Q: What does DFT-PBEsol give for MnFe2Ni (space group P3m1, trigonal) (remark: doubtful)?
A: The density of states within about 0.2 eV of the Fermi level is 1.278 states/eV per atom, the mean Fermi velocity is 2.503 10⁵ m/s, the spin polarisation near the Fermi level is -6.99 % and the largest spin moment on one atom is 1.955 μB.

Q: What does DFT-PBEsol give for RhAuCd4 (space group I422, tetragonal)?
A: The density of states within about 0.2 eV of the Fermi level is 0.219 states/eV per atom.

Task: estimate the DFT-PBE result for GePbCSn (space group P3m1, trigonal).
Answer: density of states within about 0.2 eV of the Fermi level 0.510 states/eV per atom and mean Fermi velocity 6.598 10⁵ m/s

Task: estimate the DFT-r2SCAN result for Ni2Cu3 (space group C2/m, monoclinic) (-3% uniaxial strain parallel to [100]) (remark: doubtful: the average over energy may be far from the value at the Fermi level itself, and can even change the other way).
Answer: density of states within about 0.2 eV of the Fermi level 0.725 states/eV per atom

Q: What does PBE+D3(BJ) give for As (space group Pm-3m) (remark: doubtful)?
A: The density of states within about 0.2 eV of the Fermi level is 0.403 states/eV per atom.

Q: What does DFT (LDA) give for MnFe2Ni5 (space group C222, orthorhombic) (+1% equibiaxial strain in (001))?
A: The density of states within about 0.2 eV of the Fermi level is 1.069 states/eV per atom, the spin polarisation near the Fermi level is -27.07 % and the largest spin moment on one atom is 2.678 μB.

Task: estimate the DFT-PBE result for AgTe3 (space group Im-3m, cubic) (+1.5% strain along [111], no Poisson relaxation) (remark: doubtful).
Answer: density of states within about 0.2 eV of the Fermi level 0.422 states/eV per atom and mean Fermi velocity 8.002 10⁵ m/s

Task: estimate the optB88-vdW result for NbReS4 (space group P-6m2, hexagonal) (at 6 GPa).
Answer: density of states within about 0.2 eV of the Fermi level 0.740 states/eV per atom